Computed values

Li3CuFe3O8 [R-3m, No. 166] by r²SCAN+U => total magnetic moment per atom 0.00 μ_B/atom
K2MnSe3 [C2/c, No. 15] by r²SCAN+rVV10 => total magnetic moment per atom 0.50 μ_B/atom
Tl3MnPa2S6 [C2/m] by r²SCAN+rVV10 => total magnetic moment per atom 0.00 μ_B/atom
Ba8Rh3RuO16 [I4/mmm, No. 139] by r²SCAN => total magnetic moment per atom 0.18 μ_B/atom